First-principles data

[r²SCAN] Pd2ZnZr2 (P4/mbm): colour CIELAB (L*) = 78, colour CIELAB (a*) = -4, colour CIELAB (b*) = -2, colour CIELAB (C*) = 4
[r²SCAN] TaNiAu (C2/m): absorption of a small sphere in water (400 to 700 nm) = 9.4 μm²/μm³, absorption of a small sphere in water (700 to 1350 nm) = 4.2 μm²/μm³
[r²SCAN] Bi7O18Ta3 (C2/m): distance to the next valence band = 0.08 eV
[r²SCAN] Ba2GaNi2 (C2/c): quadrupole coupling size (Ni) = 7.49 MHz, highest NQR line (Ni) = 3.87 MHz, field gradient Vzz (Ga) = -4.82 ×10²¹ V/m², field gradient's asymmetry (Ga) = 0.44, quadrupole coupling size (Ga) = 19.9 MHz, highest NQR line (Ga) = 10.3 MHz
[r2SCAN+rVV10] AsIPb2 (R-3m): electrons per atom (filled shells, Pb 6s) = 1.9, band centre from the Fermi level (filled shells, Pb 6s) = -8.28 eV, electrons per atom (filled shells, Pb 6p) = 1.7, electrons per atom (filled shells, As 4s) = 1.6, band centre from the Fermi level (filled shells, As 4s) = -10.80 eV, electrons per atom (filled shells, As 4p) = 3.8
[r²SCAN] AsCsF6Rb2 (P21/c): energy above hull = 89 meV/atom, cohesive energy = 3.67 eV/atom, density = 3.92 g/cm³
[r²SCAN] Nb4Ti4Zn (I4/mmm): plasma frequency = 3.97 eV, rms Fermi velocity = 2.93 ×10⁵ m/s, resistivity times mean free path = 9.77 ×10⁻¹⁶ Ω m², lowest plasma frequency = 3.00 eV, highest plasma frequency = 5.42 eV, resistivity times mean free path along best axis = 5.45 ×10⁻¹⁶ Ω m²
[HSE06] Cl6Fr2Pd (Fm-3m): theoretical least direct gap = 2.60 eV, theoretical band gap with spin-orbit coupling = 2.53 eV, theoretical least direct gap with spin-orbit coupling = 2.60 eV
[r²SCAN] Al12MnRu (Amm2), 99Ru Mössbauer effect: isomer shift against Ru metal (Ru) = -0.26 mm/s, quadrupole coupling (Ru) = 0.17 mm/s, field gradient Vzz (Ru) = 2.14 ×10²¹ V/m², field gradient's asymmetry (Ru) = 0.06
[r²SCAN] Th3Pt (Cmcm): width of hyperbolic range = 0.00 eV, mean interband ε2 from 800 to 2500 nm = 77
[r2SCAN+rVV10] C9H25IN3NaO (C2/m): formation energy = -0.3 eV/atom
[r2SCAN+rVV10] C4H14GaN (Pnma): mean Bader basin volume (N) = 12.6 Å³, mean Bader basin volume (H) = 7.7 Å³, mean Bader basin volume (Ga) = 16.3 Å³, mean Bader basin volume (C) = 8.8 Å³
[HSE06] MgPtO2 (Cmmm): theoretical band gap = 0.0 eV
[r²SCAN] Pd3Se2Sn2 (R-3m): plasma frequency = 2.87 eV, rms Fermi velocity = 3.39 ×10⁵ m/s, resistivity times mean free path = 24.4 ×10⁻¹⁶ Ω m², lowest plasma frequency = 2.64 eV, highest plasma frequency = 2.99 eV, resistivity times mean free path along best axis = 22.3 ×10⁻¹⁶ Ω m²
[r²SCAN] As3C3Hf4Ta2 (C2/c): states at the Fermi level = 0.25 per eV per atom
[r²SCAN] yttrium hydroxysulfate (P21/c): elastic constant (C44) = 40.0 GPa, elastic constant (C55) = 35.6 GPa, elastic constant (C66) = 50.3 GPa, elastic constant (C15) = -4.2 GPa, elastic constant (C25) = 3.3 GPa, elastic constant (C35) = 1.2 GPa
[r²SCAN] Sr2CeNpN4 (P2/m), 237Np Mössbauer spectrum: isomer shift against NpAl2 (Np) = -10 mm/s
[r2SCAN+rVV10] Au4Sb2Sr3 (C2/m): permittivity at 633 nm (ε1) = 12, permittivity at 633 nm (ε2) = 18
[r2SCAN+rVV10] Br2O2Pb2Sr (C2/m): hole density of states mass = 7.6 m_e, effective density of valence states at 300 K = 5.2e+20 per cm³, distance to the next valence band = 0.35 eV
[r²SCAN] PdSe3U (Pnma): mean Bader basin volume (Pd) = 17.7 Å³, mean Bader basin volume (U) = 20.2 Å³, mean Bader basin volume (Se) = 25.1 Å³
[HSE06] ErN6TbW2 (C2/c) (remark: 4f levels left out): theoretical band gap = 3.4 eV
[r²SCAN] S4Sc3Zr (P2/c): daylight through a 10 nm film = 62 %, width of hyperbolic range = 0.00 eV, mean interband ε2 from 800 to 2500 nm = 29
[r²SCAN] Ba2PdPt3Sb4 (P-4m2): reflectance (450 nm) = 37 %, reflectance (550 nm) = 40 %, reflectance (633 nm) = 48 %, reflectance (650 nm) = 50 %
[r²SCAN] Y2Cu4ZnSi3 (P-4m2): states at the Fermi level = 0.30 per eV per atom
[r²SCAN] CoNi14Ru (Amm2): field gradient Vzz (Co) = -1.95 ×10²¹ V/m², field gradient's asymmetry (Co) = 0.68, quadrupole coupling size (Co) = 19.8 MHz, highest NQR line (Co) = 4.03 MHz
[r²SCAN] Co2CuIrSc4 (R-3m): formation energy = -0.5 eV/atom
[r2SCAN+rVV10] Cs2H4Sr (I4/mmm): electron mass (in the ab plane) = 0.48 m_e
[r2SCAN+U] HO7P2V (P21): site moments (V) = 1.51 μB
[r²SCAN] GaS2Y4 (Cmcm): plasma frequency = 2.38 eV, rms Fermi velocity = 3.02 ×10⁵ m/s, resistivity times mean free path = 28.0 ×10⁻¹⁶ Ω m², lowest plasma frequency = 1.55 eV, highest plasma frequency = 2.87 eV, resistivity times mean free path along best axis = 19.9 ×10⁻¹⁶ Ω m²
[r²SCAN] orthorhombic Al6Mn: mean Bader basin volume (Mn) = 28.4 Å³, mean Bader basin volume (Al) = 13.0 Å³
[HSE06] vanadium dioxide (Imm2): sizes of the largest moments within atomic spheres (V) = 1.25 μB, sizes of the largest moments within atomic spheres (O) = 0.16 μB
[r²SCAN] Ca2LaN4Pa (P2/m): volume = 16 Å³/atom